{"formula": "diffusion of the interstitial H along the (112)[1-10] symmetric tilt grain boundary in C11b MoSi2", "xc": "PBEsol", "remark": "not checked against measurements", "segregation energy of the defect from the MoSi2 lattice interior (negative = trapped at the boundary) [eV]": -0.92}